DFT results

With r2SCAN meta-GGA, we obtain for rhombohedral Zn5S4Se (R3m, no. 160) a hole mass (harmonic mean over directions) of 0.433 m_e.
With DFT-LDA, we obtain for orthorhombic PAsO4 (Pnma, no. 62) a hole mass (harmonic mean over directions) of 1.705 m_e.
With DFT-LDA, we obtain for orthorhombic PbZrO3 (Amm2, no. 38) a hole mass (harmonic mean over directions) of 0.607 m_e.
With vdW-DF-cx, we obtain for trigonal GeSiO4 (P321, no. 150) (external pressure of 9 GPa) a hole mass (harmonic mean over directions) of 1.750 m_e.
With r2SCAN+D3(BJ)-ATM, we obtain for Mg6ZnSe7 (R-3m) a hole mass (harmonic mean over directions) of 0.710 m_e.
With RPBE, we obtain for triclinic Li2Sc2SiGe3O12 (P1, no. 1) (remark: doubtful) a hole mass (harmonic mean over directions) of 2.757 m_e.
With DFT (PBE), we obtain for tetragonal Pb2AlTaO6 (P4/mmm, no. 123) a hole mass (harmonic mean over directions) of 0.504 m_e, a shear modulus (Hill average) of 102.0 GPa, a Young's modulus (Hill average) of 256.0 GPa, an elastic constant C11 of 326.6 GPa and an elastic constant C12 of 105.9 GPa.
With r2SCAN meta-GGA, we obtain for trigonal Cu2AlGaO4 (P-3m1, no. 164) (remark: doubtful) a hole mass (harmonic mean over directions) of 4.179 m_e.
Calculations on orthorhombic YScAl2N4 (Pmm2, no. 25) (-3% isotropic strain within the (001) plane) with PW91 yield a hole mass (harmonic mean over directions) of 0.438 m_e.
With DFT (PBEsol), we obtain for Ba3SrTe4 (Pm-3m) (+2% uniaxial strain along [110], other dimensions held) a hole mass (harmonic mean over directions) of 0.359 m_e, an energy relative to the unstrained cell of 2.745 meV/atom and a uniaxial stress, positive in tension of 1.066 GPa.
Calculations on tetragonal CdPbO2 (P4mm, no. 99) with r2SCAN+rVV10 (remark: doubtful) yield a hole mass (harmonic mean over directions) of 0.692 m_e.
With optB88-vdW, we obtain for monoclinic HfPtS2Se2 (P2/m, no. 10) a hole mass (harmonic mean over directions) of 0.564 m_e.
Calculations on monoclinic SnSi2O6 (C2, no. 5) (-1.6% isotropic strain within the (001) plane) with vdW-DF-cx yield a hole mass (harmonic mean over directions) of 2.946 m_e, an energy relative to the unstrained cell of 1.760 meV/atom and a mean in-plane stress, positive in tension of -1.199 GPa.
With DFT (PBEsol), we obtain for tetragonal ZrSe2 (P4_2/nmc, no. 137) (remark: doubtful) a hole mass (harmonic mean over directions) of 0.244 m_e.
Calculations on orthorhombic Na2O (Pnma, no. 62) ([100] axis strained uniaxially by +2%) with DFT (PBE) (remark: doubtful) yield a hole mass (harmonic mean over directions) of 1.101 m_e.
Calculations on monoclinic InGa2Al2Sb5 (Cm, no. 8) with r2SCAN meta-GGA yield a hole mass (harmonic mean over directions) of 0.120 m_e.
Calculations on trigonal Na2Li2TeSe3 (P3m1, no. 156) with r2SCAN+D4 yield a hole mass (harmonic mean over directions) of 0.985 m_e.
Calculations on Ba2ScTaO6 (Pmm2) (-1% biaxial strain in the (010) plane) with DFT (PBE) yield a hole mass (harmonic mean over directions) of 1.639 m_e.
Calculations on monoclinic Ga2Al2P3As (Cm, no. 8) with DFT (PBE) yield a hole mass (harmonic mean over directions) of 0.293 m_e.
Calculations on tetragonal BaPbHf2O6 (P4/mmm, no. 123) with DFT (PBE) (remark: doubtful) yield a hole mass (harmonic mean over directions) of 1.570 m_e.
With MS2, we obtain for rhombohedral Ag3PS3 (R3c, no. 161) a hole mass (harmonic mean over directions) of 0.600 m_e.
Calculations on cubic ZrOS (F-43m, no. 216) with TASK yield a hole mass (harmonic mean over directions) of 0.530 m_e.
With optB88-vdW, we obtain for SnGe3S2Se2 (Pm) a hole mass (harmonic mean over directions) of 0.572 m_e.
Calculations on orthorhombic CaSnZr2O6 (Pmm2, no. 25) with DFT-LDA yield a hole mass (harmonic mean over directions) of 1.396 m_e.
With DFT (PBE), we obtain for trigonal HfSi3C4 (P3m1, no. 156) (external pressure of 6 GPa) a hole mass (harmonic mean over directions) of 0.380 m_e.
Calculations on trigonal GaAlP2 (P3m1, no. 156) ([0001] axis strained uniaxially by -1.6%) with r2SCAN meta-GGA yield a hole mass (harmonic mean over directions) of 0.422 m_e.
With rSCAN, we obtain for hexagonal InGaN2 (P6_3mc, no. 186) (external pressure of 8 GPa) a hole mass (harmonic mean over directions) of 0.737 m_e.
Calculations on trigonal ZrSiC2 (P3m1, no. 156) with DFT (PBEsol) yield a hole mass (harmonic mean over directions) of 1.058 m_e.
Calculations on willemite-II Si3N4 (strained +3.38% in shear between [001] and [110]) with DFT-LDA (remark: doubtful) yield a hole mass (harmonic mean over directions) of 1.197 m_e.
Calculations on tetragonal La2YAlO6 (P4/mmm, no. 123) with LAK (remark: doubtful) yield a hole mass (harmonic mean over directions) of 0.691 m_e.
With DFT (PBEsol), we obtain for cubic Na2TaNbO6 (Fm-3m, no. 225) ([110] axis strained uniaxially by -1%) (remark: doubtful) a hole mass (harmonic mean over directions) of 1.598 m_e.
With DFT (PBEsol), we obtain for tetragonal Ge5SiN8 (I-4, no. 82) (remark: doubtful) a hole mass (harmonic mean over directions) of 1.415 m_e.